DFT results

1. LuHf3Pd4 (No. 8): HSE06 density of states within about 0.4 eV of the Fermi level 0.514 states/eV per atom, energy of mixing from LuPd and HfPd in the Cmcm structure 23.24 meV/atom
2. Tl2GaAl2N5 (No. 119): r2SCAN volume 13.1 Å³/atom
3. ordered CaAuP0.5Sb0.5 (No. 156), at 2 gigapascals: SevenNet-l3i5 (machine-learned potential) lowest optical phonon at the zone centre (negative if imaginary) 52.46 cm⁻¹
4. Sr3NbSn2O9 (No. 164), lattice fixed to that of Ba3NbSn2O9: HSE06 calculated band gap 0.00 eV
5. CsAcTe2 (P63/mmc): r2SCAN electron effective mass 0.52 m_e
6. Sn2Ge5Si (R3m): PBEsol density of states within about 0.2 eV of the Fermi level 0.163 states/eV per atom
7. Pb3CdSSe3 (Imm2), -0.5% biaxial strain in the (001) plane: r2SCAN+rVV10 lowest optical phonon at the zone centre (negative if imaginary) 28.97 cm⁻¹
8. ordered KMg0.5Cd0.5P (No. 115): PET-OMAD-S (machine-learned potential) lowest optical phonon at the zone centre (negative if imaginary) 96.66 cm⁻¹, mean lattice thermal conductivity at 300 K 2.445 W/(m K), lattice thermal conductivity across the c axis at 300 K 3.141 W/(m K), lattice thermal conductivity along the c axis at 300 K 1.052 W/(m K), mean lattice thermal conductivity at 300 K with a single isotope of each element 2.468 W/(m K)
9. ordered Mg0.75Zn0.25SiAs2 (No. 1): LDA hole mass (harmonic mean over directions) 0.231 m_e
10. Ba6CoNi2Ge3 (Cm): PET-OMat-S (machine-learned potential) volume 35.9 Å³/atom
11. WMoRu5Ir (No. 38): SevenNet-0 (machine-learned potential) volume 14.4 Å³/atom
12. InScY4Sb6 (No. 8): HISS volume 35.4 Å³/atom
13. WAg2Ni (No. 47): PET-OMat-S (machine-learned potential) lowest optical phonon at the zone centre (negative if imaginary) 59.57 cm⁻¹
14. LiZn2ScO4 (No. 121): MACE-MPA-0 (machine-learned potential) shear modulus (Hill average) 38.98 GPa, Young's modulus (Hill average) 103.6 GPa, elastic constant C11 126.8 GPa, elastic constant C12 85.75 GPa, elastic constant C13 86.20 GPa, elastic constant C33 136.2 GPa
15. Ga2Al4P5As (No. 156): PBEsol hole mass (harmonic mean over directions) 0.342 m_e, shear modulus (Hill average) 46.56 GPa, Young's modulus (Hill average) 117.8 GPa, elastic constant C11 154.3 GPa, elastic constant C12 52.57 GPa
16. ordered Sn0.125Si0.875 (No. 156), -1.6% [1-100] uniaxial strain: r2SCAN volume 21.5 Å³/atom
17. PtNiGeSi (No. 25), at 7.5 gigapascals: SOGGA lowest optical phonon at the zone centre (negative if imaginary) 145.2 cm⁻¹
18. ordered BeSn0.5Ge0.5As2 (No. 82), +2% (001) biaxial strain, out-of-plane dimension fixed: r2SCAN (remark: without LO-TO splitting) highest zone-center phonon 505 cm-1
19. PtTeI2 (No. 11): GW (G₀W₀@PBE) calculated smallest direct gap 1.451 eV
20. Rb2InH5 (No. 107): LDA (remark: doubtful: it includes the strain energy of another functional's geometry) formation energy -0.16 eV/atom
21. ordered Ga0.25Al0.75As0.25Sb0.75 (No. 156): r2SCAN (remark: without LO-TO splitting) highest zone-center phonon 355 cm-1
22. SrMoF6 (C2/m), +1.5% biaxial strain in the (100) plane: r2SCAN (remark: doubtful: it relaxed to a cell whose proportions differ from the given one's by over 8%) magnetic moment 0.25 μB/atom
23. InMnVBr6 (No. 149): r2SCAN elastic constant C13 11.81 GPa, elastic constant C33 22.08 GPa, elastic constant C44 11.07 GPa, largest spin moment on one atom 4.540 μB, Poisson's ratio (Hill average) 0.269, longitudinal speed of sound in a polycrystal 2.849 km/s
24. Ti3Zn6Si2Ge (C2/m): r2SCAN volume 14.2 Å³/atom
25. Rb2InScS4 (P-3m1): SCAN+rVV10 calculated smallest direct gap 2.538 eV
26. SrCaAs2 (P-6m2): r2SCAN volume 28.8 Å³/atom
27. BaMg2As2 (I4/mmm): r2SCAN (remark: without LO-TO splitting) highest zone-center phonon 308 cm-1
28. Ag4ZnCuAl2 (Cmmm): N12 volume 15.6 Å³/atom
29. Ru3Al2Si (No. 65): PBEsol formation energy -0.72 eV/atom
30. ordered Hf0.5Zr0.5STe (No. 164), (0001) plane strained biaxially by +0.5%: r2SCAN+rVV10 volume 26.6 Å³/atom
31. Sn13C (No. 119): rVV10 density of states within about 0.4 eV of the Fermi level 0.215 states/eV per atom
32. Ir3Co (No. 221), lattice fixed to that of Ir3Rh: r2SCAN magnetic moment 0.75 μB/atom